formula & space group & case & method & remark & result \\
\hline
Cu1 Ir1 La2 Mg4 & Amm2 & neutral Mg vacancy (VMg) (next to 2 Cu, 1 Ir, 5 La and 4 Mg), 24 atoms/cell & r2SCAN+SOC & - & mean density of states in a window of roughly ±0.4 eV centred on EF 0.607 states/eV per atom \\
Hf1 Se4 Ti1(110) slab & Imma & t_film = 5.2 Å & vdW-DF-cx & - & EA 4.8 eV \\
Fe1 Ga1 Hf1 Ru1 & F-43m & neutral Fe vacancy (VFe), 32 atoms/cell & PBEsol+DMFT & - & long-time d-shell moment in the paramagnet (maximum over sites) 1.729 μB; maximum equal-time d-shell moment 2.228 μB \\
Nd1 P5(001) slab & P2₁/m & t_film = 5.2 Å & PBEsol+SOC & - & net magnetic moment μ 0.5 μB per atom \\
Ba1 Co1 O6 Sr1 W1 & F-43m & neutral Ba vacancy (VBa), 40 atoms/cell & DFT-r2SCAN & not the ground state & total spin moment ms of the cell 14 μB; max. atomic spin moment ms 2.899 μB \\
Cu3 Mg1 Zn2(10-10) slab & P6₃/mmc & t_film = 3.6 Å & DFT-HSE06 & doubtful & mean density of states in a window of roughly ±0.2 eV centred on EF 0.271 states/eV per atom \\
SnTaNbO6 & Cm & - & MACE-MPA-0 (machine-learned potential) & - & mean atomic volume 15 Å³ per atom \\
N6 Zn1 & C2 & - & SOGGA & - & mean atomic volume 14 Å³ per atom \\
Ga1 Sb1(100) slab & I-4m2 & t_film = 5.5 Å & HSEsol & doubtful: it includes the strain energy of another functional's geometry & surface formation energy 0.3 J/m² \\
Au4 Ca1 In2 Mg1 & R-3m & - & DFT-PBEsol & - & mean density of states in a window of roughly ±0.2 eV centred on EF 0.301 states/eV per atom; VRH shear modulus G 19.99 GPa; Hill-averaged Young's modulus 55.42 GPa; elastic stiffness c11 138.2 GPa; elastic stiffness c12 71.08 GPa; elastic stiffness c13 65.12 GPa \\
Lu2PbCl2 & R-3m & sheet, 2 layers & HSE03 & doubtful: the gap is so narrow that the bands may be crossed or inverted & theoretical band-gap energy 0.1 eV \\
Cu3 Sb1 Te4 & I-42m & neutral Cu vacancy (VCu) (site 1 of 2), relative to the pure elements, supercell of 40 atoms & DFT-r2SCAN & - & formation enthalpy 0.4 eV \\
Fe1 Mn6 Pt1 & P4/mmm & Cu-for-Mn substitution (CuMn) (next to 2 Fe, 8 Mn and 2 Pt), 1-in-24 replacement & DFT-PBEsol & doubtful: the cells may be in different spin or electronic states, so their differences needn't come from the stated change & mean density of states in a window of roughly ±0.4 eV centred on EF 1.036 states/eV per atom; spin polarization around the Fermi energy 6.49 %; total spin moment ms of the cell 9.962 μB; max. atomic spin moment ms 2.291 μB \\
Ta5 W2(0001) slab & R-3m & t_film = 13.0 Å & EAM (force field) & - & surface formation energy 2.7 J/m² \\
Al5 Cu1 Ti4 & P3m1 & neutral Al vacancy (VAl) (site 5 of 5), relative to the pure elements, supercell of 40 atoms & DFT-r2SCAN & - & formation enthalpy 2.7 eV \\
Bi2 Ir1 & C2/m & - & vdW-DF & - & mean density of states in a window of roughly ±0.2 eV centred on EF 0.503 states/eV per atom \\
Ca2PdAu3In2 & P3m1 & - & DFT-r2SCAN & - & mean density of states in a window of roughly ±0.4 eV centred on EF 0.416 states/eV per atom \\
Cu1 Hf6 Zn5 & C2/m & Ga-for-Zn substitution (GaZn) (site 1 of 3), 1-in-10 replacement & DFT-HSE06 & - & mean density of states in a window of roughly ±0.4 eV centred on EF 0.378 states/eV per atom \\
Cd2 Se3 Zn1(110) slab & Cmc2₁ & t_film = 12.3 Å & DFT-r2SCAN & - & surface formation energy 0.3 J/m² \\
Ba1 O6 Se2 Sr1 & R-3 & neutral native O interstitial (Oᵢ), relative to the pure elements, supercell of 30 atoms & DFT-r2SCAN & - & formation enthalpy -1.0 eV \\
Pt1 S6 Sn2 & C2/m & 2D sheet, number of layers: 1 & optB88-vdW & - & EA 4.9 eV \\
Mg1 Zr3(001) slab & Pmmn & t_film = 11.0 Å & HSE12s & - & mean density of states in a window of roughly ±0.2 eV centred on EF 0.683 states/eV per atom \\
AgAuPdSn & P3m1 & (11-20) surface, 7.7 Å film & r2SCAN+D3(BJ)+SOC & - & mean density of states in a window of roughly ±0.2 eV centred on EF 0.368 states/eV per atom \\
BiSb3S3Te3 & Pm & sheet, 1 layer & HISS+SOC & doubtful & ionization potential (IP) 5.6 eV \\